{"compound": "orthorhombic Co2Sc7S2", "space_group": "Imm2", "system": "(010)-oriented surface, 13.5 Å film", "method": "HSE12s", "remark": "doubtful: it includes the strain energy of another functional's geometry", "surface energy σ [J/m2]": 1.9}
{"compound": "tetragonal GaAu5Sr", "space_group": "I-4m2", "system": "(100)-oriented surface, 10.7 Å film", "method": "PBEsol", "surface energy σ [J/m2]": 1.0}
{"compound": "monoclinic Al2Pd8Sb", "space_group": "C2/m", "system": "(100)-oriented surface, 13.2 Å film", "method": "PBEsol", "surface energy σ [J/m2]": 1.8}
{"compound": "monoclinic ZrIn2Te3", "space_group": "C2/m", "system": "(010)-oriented surface, 6.4 Å film", "method": "PBEsol", "surface energy σ [J/m2]": 0.6}
{"compound": "orthorhombic Nb2HfGe", "space_group": "Cmcm", "system": "(001)-oriented surface, 6.1 Å film", "method": "HSE06", "remark": "doubtful: it includes the strain energy of another functional's geometry", "surface energy σ [J/m2]": 2.5}
{"compound": "monoclinic Ti8C2N", "space_group": "C2/m", "system": "(001)-oriented surface, 9.0 Å film", "method": "OFR2", "remark": "doubtful: it includes the strain energy of another functional's geometry", "surface energy σ [J/m2]": 2.0}
{"compound": "Li2ZrO3", "space_group": "Cmmm", "system": "(010) surface, 9.5 Å film", "method": "SevenNet-0+D3(BJ) (machine-learned potential)", "surface energy σ [J/m2]": 0.9}
{"compound": "monoclinic CdCu2GeS3Te", "space_group": "Cm", "system": "(010)-oriented surface, 4.0 Å film", "method": "HSE06", "surface energy σ [J/m2]": 0.4}
{"compound": "tetragonal InHf5", "space_group": "P4/mmm", "system": "(110)-oriented surface, 8.8 Å film", "method": "MS-B86bl", "remark": "doubtful: it includes the strain energy of another functional's geometry", "surface energy σ [J/m2]": 1.6}
{"compound": "marcasite-type nickel diselenide", "system": "(100)-oriented surface, 9.7 Å film", "method": "MACE-MPA-0 (machine-learned potential)", "surface energy σ [J/m2]": 0.6}
{"compound": "HgAsP", "space_group": "R3m", "system": "(11-20) surface, 10.2 Å film", "method": "LDA", "remark": "doubtful: it includes the strain energy of another functional's geometry", "surface energy σ [J/m2]": 0.5}
{"compound": "cubic AlCo2Mo", "space_group": "Fm-3m", "system": "(110)-oriented surface, 10.3 Å film", "method": "PBEsol", "surface energy σ [J/m2]": 2.2}
{"compound": "tetragonal Zn3SSe2", "space_group": "I-4m2", "system": "(100)-oriented surface, 5.9 Å film", "method": "r2SCAN", "surface energy σ [J/m2]": 0.5}
{"compound": "tetragonal FeCrNbTa", "space_group": "P4mm", "system": "(110)-oriented surface, 8.6 Å film", "method": "r2SCAN", "surface energy σ [J/m2]": 2.5}
{"compound": "orthorhombic calcium orthostannate", "space_group": "Pbam", "system": "(100)-oriented surface, 8.6 Å film", "method": "SG4", "remark": "doubtful: it includes the strain energy of another functional's geometry", "surface energy σ [J/m2]": 1.6}
{"compound": "SrScCuTe3", "space_group": "P21/m", "system": "(010) surface, 10.5 Å film", "method": "r²SCAN+rVV10", "surface energy σ [J/m2]": 0.7}
{"compound": "tetragonal CuFeHf2", "space_group": "P4/mmm", "system": "(110)-oriented surface, 4.4 Å film", "method": "PBEsol", "surface energy σ [J/m2]": 1.8}
{"compound": "PtSbTe", "space_group": "P213", "system": "(001) surface, 6.5 Å film", "method": "PET-OMAD-S (machine-learned potential)", "remark": "doubtful: the cells may differ in a second way, such as a distortion that only some of them made, so their differences needn't come from the stated change", "surface energy σ [J/m2]": 0.5}
{"compound": "Cs2AgIrCl6", "space_group": "Fm-3m", "system": "(110) surface, 10.7 Å film", "method": "HSE06", "surface energy σ [J/m2]": 0.2}
{"compound": "Li3SbO4", "space_group": "P2/c", "system": "(010) surface, 12.2 Å film", "method": "HSE06", "surface energy σ [J/m2]": 2.0}
{"compound": "KPrO2", "space_group": "R-3m", "system": "(11-20) surface, 3.6 Å film", "method": "MACE-MPA-0 (machine-learned potential)", "surface energy σ [J/m2]": 0.7}
{"compound": "hexagonal Sn3Ni2", "space_group": "P63/mmc", "system": "(0001)-oriented surface, 12.4 Å film", "method": "PBEsol", "surface energy σ [J/m2]": 0.9}
{"compound": "MnNi2", "space_group": "I41/amd", "system": "(001) surface, 10.8 Å film", "method": "r2SCAN", "surface energy σ [J/m2]": 2.1}
{"compound": "tetragonal Rh5Ir3", "space_group": "P4/mmm", "system": "(110)-oriented surface, 9.5 Å film", "method": "MACE-MPA-0 (machine-learned potential)", "surface energy σ [J/m2]": 2.6}